cubic YRuGa3 in Pm-3m, #221 by r2SCAN+rVV10 → magnetic moment 0.00 μB/atom
Cu3ScSe3 in R-3, (11-23) surface by r²SCAN → surface energy 0.32 J m-2
CsCl-type LaAg in Pm-3m, (110) surface by RPBE → ΔE_O (RPBE) -2.64 eV
orthorhombic Cr2B(013) by r²SCAN → electron work function 4.66 eV [measured: Cr2B (Fddd): work function = 2.46 eV (extrapolated to 0 K from linear high-temperature dependence)]
tetragonal Cu7In8SnTe16(101) in I-4, #82 by r²SCAN → surface energy 0.21 J m-2
Hf3GaC2 in P63/mmc, (0001) surface by r²SCAN (remark: on the Hf side of (0001), with the saddle 0.65 eV below the gas) → kinetic barrier to dissociative adsorption of H2O gas with the r2SCAN meta-GGA 0.00 eV
L12 YPd3(221) in Pm-3m, #221 by r²SCAN → surface energy 1.64 J m-2
pirquitasite (Ag2ZnSnS4) in I-4, #82 by HSE06+D3 → magnetic moment 0.00 μB/atom
orthorhombic Lu3Pd2Ga9 in Immm, #71 by r²SCAN → magnetic moment 0.00 μB/atom
In3Se4 in R-3m by optB86b-vdW → E_form -0.43 eV atom⁻¹
rhombohedral Dy6IrO12(0001) in R-3, #148 by HSE06, as a correction to r2SCAN+rVV10 (remark: 4f levels left out) → ionisation potential at the HSE06 level 6.96 eV, hybrid-functional (HSE06) electron affinity at the most stable facet 4.97 eV
Ni2TiO4 in P4322 by r²SCAN → magnetic moment 0.00 μB/atom
triclinic Pb15Zr16RuO48(010) in P1, #1 by r²SCAN (remark: may be polar) → surface energy 0.83 J m-2
rhombohedral MoCr7(10-11) in R-3m, #166, no spin by r²SCAN → surface energy 3.58 J m-2
CuBeGaSe3 in Cc by HSE06 → E_form -0.71 eV atom⁻¹
orthorhombic SrZrO3 in Cmcm, #63 by HSE06 → computed band-gap energy 5.09 eV